Simulation summary

formula	space group	case	functional	density of states within about 0.4 eV of the Fermi level [states/eV per atom]
Hf₃Rh₂In₃ intermetallic	No. 157	-	r2SCAN-L	0.449
Y₃NiSn₅ intermetallic	No. 157	In(Sn) center (9-fold site), 1 out of 15	r2SCAN+SOC	0.564